amorphous HfO<sub>2</sub> with 6.7 OH/nm², (cyclopentadienyl)tris(dimethylamido)hafnium adsorbed on a full inhibitor layer of butanethiol (bound by BuSH + OH* → C4H9S* + H2O; 3.3 per nm²), 1.19 nm² cell | optB88-vdW//r2SCAN+rVV10 (remark: not checked against measurements; one patch of a glass that a learned potential made) | energy change on adsorption of the intact molecule (negative if bound): -1.08 eV
bare Ru(0001), tetrakis(dimethylamido)hafnium adsorbed on a full inhibitor layer of hexafluoroacetylacetone (enol) (bound by Hhfac → C5HO2F6* + ½ H2; 2.5 per nm²), less one molecule per cell,, 1.57 nm² cell | r2SCAN+rVV10 (remark: not checked against measurements) | energy change on adsorption of the intact molecule (negative if bound): -1.72 eV
methylated a-SiO<sub>2</sub> representing SiOCH, with surface densities of 2.8 nm⁻² for Si-CH<sub>3</sub> and 1.4 nm⁻² for OH, Si2Cl6 adsorbed on a full inhibitor layer of (dimethylamino)trimethylsilane (bound by SiMe3(NMe2) + H* → SiC3H9* + C2H7N; 0.7 per nm²), 1.45 nm² cell | optB88-vdW//r2SCAN+rVV10 (remark: not checked against measurements; one patch of a glass that a learned potential made; the slab may have a lower form) | energy change on adsorption of the intact molecule (negative if bound): -0.72 eV
bare W(110), (cyclopentadienyl)tris(dimethylamido)hafnium adsorbed on a full inhibitor layer of isopropanol (bound by iPrOH → C3H7O* + ½ H2; 4.0 per nm²), less one molecule per cell,, 1.48 nm² cell | r2SCAN+rVV10 (remark: not checked against measurements) | energy change on adsorption of the intact molecule (negative if bound): -0.76 eV
bare Mo(110), iodoethane adsorbed, 1.12 nm² cell | optB88-vdW//r2SCAN+rVV10 (remark: not checked against measurements) | energy change on adsorption of the intact molecule (negative if bound): -1.40 eV
amorphous Si3N4 with 4.3 NH2 and 4.3 NH per nm², Hf(NO3)4 adsorbed on a full inhibitor layer of acetic acid (bound by AcOH + NH2* → C2H3O2* + NH3; 4.3 per nm²), less one molecule per cell,, 1.16 nm² cell | optB88-vdW//r2SCAN+rVV10 (remark: not checked against measurements; one patch of a glass that a learned potential made; the slab has a lower form) | energy change on adsorption of the intact molecule (negative if bound): -1.51 eV
amorphous Al2O3 with 7.2 OH per nm², trimethylgallium adsorbed, 1.11 nm² cell | ωB97M-V//r2SCAN+rVV10 (remark: not checked against measurements; includes a surface proton's move; one patch of a glass that a learned potential made; the slab has a lower form) | energy change on adsorption of the intact molecule (negative if bound): -1.34 eV
bare Cu(111), RuO4 adsorbed on a full inhibitor layer of trichloro(propyl)silane (bound by Si(nPr)Cl3 → SiC3H7Cl2* + Cl*; 2.0 per nm²), 1.48 nm² cell | optB88-vdW//r2SCAN+rVV10 (remark: not checked against measurements; it binds more strongly between the inhibitors) | energy change on adsorption of the intact molecule (negative if bound): -0.68 eV